Calculated properties

According to r2SCAN meta-GGA, HfO$_{2}$ with a V$_{3}$Pd overlayer (remark: a learned potential made the glass; this method failed a lab check: effective work function on HfO₂) has an effective work function of 3.92 eV. At the r2SCAN+rVV10 level, Ni(001) deposited on monoclinic tungsten trioxide-type WO$_{3}$(010) (remark: this method failed a lab check: a work of adhesion's change between two substrates) shows a work of separation of 1.12 J/m², a work of adhesion (at most twice the metal's surface energy) of 1.12 J/m² and a contact angle of 128 degrees. At the r2SCAN+rVV10 level, 3C-Ag(100)/tetragonal Bi$_{2}$OS$_{2}$(001) shows a shortest distance across of 2.64 Å and an interface dipole of 0.218 eV. According to r2SCAN+rVV10, tetragonal Pt$_{2}$Si(101)/α-Co$_{2}$Si(001) has a work of separation of 3.37 J/m², a shortest distance across of 2.31 Å and a contact potential of 0.289 eV. According to r2SCAN+rVV10, 3C-Ag(111)/orthorhombic Ta$_{3}$S$_{2}$(010) has a work of separation of 0.704 J/m², a shortest distance across of 2.62 Å and a contact potential of -0.378 eV. At the r2SCAN+rVV10 level, hexagonal VB$_{2}$(10-11)/cubic Ca(100) shows a work of separation of 2.14 J/m², a shortest distance across of 2.51 Å and a contact potential of 1.89 eV. At the a dielectric-dependent hybrid + SOC level, β-Al0.25In0.25Ga1.5O3/β-In0.25Ga1.75O3 on β-In0.25Ga1.75O3(010) (remark: this method failed a lab check: barrier for holes) shows a hole barrier from the first layer into the second of 0.0416 eV. At the r2SCAN+rVV10 level, tetragonal BaTe$_{3}$(100)/cubic GaAs(111)A, lattice match 3 shows a work of separation of 0.795 J/m², a shortest distance across of 2.54 Å and an interface dipole of 0.367 eV. According to r2SCAN meta-GGA, tetragonal Zr$_{3}$ScSb$_{2}$ in I4mm has a volume of 22.8 Å³ per atom. According to r2SCAN+rVV10 with HSE06 band edges, cubic BaS(100) contacted by cubic Mo$_{3}$Ge(100) (remark: this method failed a lab check: a barrier's change between two metals on one substrate) has an electron barrier of 0.339 eV and a hole barrier of 2.73 eV. According to r2SCAN+rVV10, Cmcm YBO3(100) on I-42d AgInS2(101) has a work of separation of 1.14 J/m², a shortest distance across of 2.14 Å and an interface dipole of -1.88 eV. According to r2SCAN+rVV10 with HSE06 band edges, cubic AlAs(110) covered by tetragonal MgSiAs$_{2}$(101) has a valence offset (film less substrate) of 0.509 eV and a conduction offset (film less substrate) of 0.286 eV.